Computed values

When Ga₂InTi₃ in P4/mmm is calculated with PET-OMAD-S (machine-learned potential), the formation energy is -0.4 eV/atom.
We ran PBEsol+D3(BJ) on GeI₂Sr₄Te in P2/m and found that its volume per atom is 35 Å3/atom.
When AlAsGeSe in P3m1 is calculated with DD-RSH-CAM, the theoretical band gap is 1.6 eV.
When BaBiLi₂P in I4mm is calculated with PET-MAD-S 1.6 (machine-learned potential), the bulk elastic modulus is 36 GPa.
When Pb₄Se₂Te₃Zn in R3m is calculated with r2SCAN, the wavenumber of the lowest-lying optical phonon at the Brillouin zone centre (negative if imaginary) is -27.32 cm⁻¹.
When BrSbTe in P2₁/m is calculated with HSE06+D3(BJ), the theoretical band gap is 1.0 eV.
We ran rVV10 on N₂PTl in Fd-3m (same cell size and shape as CsPN₂) and found that its theoretical smallest valence-to-conduction band gap at the same k-point is 1.013 eV.
When ZnMnF6 in R-3 (on the lattice of ZnIrF6) is calculated with r2SCAN, the average nearest-neighbor distance ⟨dNN⟩ is 1.844 Å and the mean distance between the manganese site and the 6 closest atoms is 1.817 Å.
When VSn in I4/mmm is calculated with rVV10, the average DOS within approximately ±0.4 eV of the Fermi level is 0.770 states/eV per atom.
We ran LDA on InSi₂ in R-3m (same cell size and shape as InGa₂) and found that its average DOS within approximately ±0.2 eV of the Fermi level is 0.474 states/eV per atom and its average Fermi velocity is 8.336 10⁵ m/s.
We ran PET-OMat-S (machine-learned potential) on Mo₂V₃ in R-3m ([0001] axis strained by -2.25%, remaining dimensions unchanged) (remark: without LO-TO splitting) and found that its top zone-centre optical mode is 273 cm⁻¹.
When AgCdCsO₂ in C2/m is calculated with PBEsol (remark: doubtful), the static k value is 11.
When HfS₂SnTe₂ in P3m1 is calculated with r2SCAN+rVV10, the wavenumber of the lowest-lying optical phonon at the Brillouin zone centre (negative if imaginary) is 16.80 cm⁻¹.
We ran LAK on C₃GeSi₅Sn₃ in Cm (remark: doubtful: it includes the strain energy of another functional's geometry) and found that its formation energy is 0.4 eV/atom.
We ran LDA on Ba₂CoSn in R3m and found that its average DOS within approximately ±0.2 eV of the Fermi level is 1.290 states/eV per atom, its average Fermi velocity is 1.837 10⁵ m/s and its maximum atom-resolved spin moment is 0.000 μB.
We ran PBEsol on NiTa₂V₃ in R-3m and found that its formation energy is -0.2 eV/atom.
We ran PBEsol on CsH₆IrPb in P3m1 (same cell size and shape as RbPbIrH₆) and found that its static k value is 22.
We ran LDA on AgInTe₅Zn₃ in P1 (remark: doubtful: it includes the strain energy of another functional's geometry) and found that its formation energy is -0.3 eV/atom.
We ran r2SCAN+D3(BJ) on BrClIRh in C2 and found that its formation energy is -0.8 eV/atom.
We ran HSE06 on CoSb2-type iridium dinitride (under uniaxial strain of +2.4% in the [010] direction) and found that its longest Ir–X distance (X = first-shell neighbor) is 2.154 Å and its mean ε_trans is -0.266 %.
When AuHfSn in F-43m is calculated with HSE06, the bulk elastic modulus is 121 GPa.
When PbGeSi6 in Cm is calculated with HSE06, the formation energy is 0.2 eV/atom.
When PoSe₄Te in P2/m (applied [100]–[010] shear of +3.6%) is calculated with LDA (remark: without LO-TO splitting), the top zone-centre optical mode is 210 cm⁻¹.
We ran PET-MAD-S 1.6+D3(BJ) (machine-learned potential) on BeGaAlTe4 in I-4 (-0.8% biaxial strain in the (001) plane) and found that its volume per atom is 28 Å3/atom.
When MoP₄Ta₂W in Pmm2 is calculated with PBEsol, the bulk elastic modulus is 230 GPa.
We ran HSE06 on C₅Si₃Ti₂ in P3m1 and found that its theoretical smallest valence-to-conduction band gap at the same k-point is 1.485 eV and its harmonic average of the effective mass of holes over crystal directions is 0.594 m_e.
When GaNbO4 in P2/c is calculated with r2SCAN, the conduction-band effective mass is 1.08 m_e.
When BiO₂SY in P3m1 is calculated with PBEsol, the wavenumber of the lowest-lying optical phonon at the Brillouin zone centre (negative if imaginary) is 95.47 cm⁻¹, the ε∞ (isotropic average) is 7.421, the average lattice thermal conductivity at 300 K is 5.670 W m⁻¹ K⁻¹, the basal-plane (⊥ c) lattice thermal conductivity at T = 300 K is 6.142 W m⁻¹ K⁻¹, the lattice thermal conductivity in the c direction at 300 K is 4.726 W m⁻¹ K⁻¹ and the mean κ_lat of the monoisotopic crystal at T = 300 K is 5.677 W m⁻¹ K⁻¹.
We ran r2SCAN+D3(BJ) on La₂NbO₈Ta in Cm and found that its conduction-band effective mass is 1.13 m_e.
When InNTiY₂ in P4/mmm is calculated with SevenNet-0 (machine-learned potential), the elastic stiffness coefficient c44 is 35.01 GPa, the Poisson's ratio νH in the Hill approximation is 0.318, the polycrystalline longitudinal sound velocity is 5.156 km s⁻¹, the speed of sound (shear waves, polycrystal) is 2.663 km s⁻¹ and the Debye temperature from elastic constants is 326.7 K.
When Mn₆Mo₂Pt₃W in C2/m is calculated with MACE-MPA-0 (machine-learned potential), the volume per atom is 14 Å3/atom.
When CuPt-ordered AlAs₂Ga is calculated with PET-MAD-S 1.6 (machine-learned potential), the formation energy is -0.5 eV/atom.